Ti₆RuAlC₄ (space group P6̄m2), V_Ti⁰ defect (site 3 of 3), 48-atom supercell, elemental reference states by r²SCAN → formation energy 7.75 eV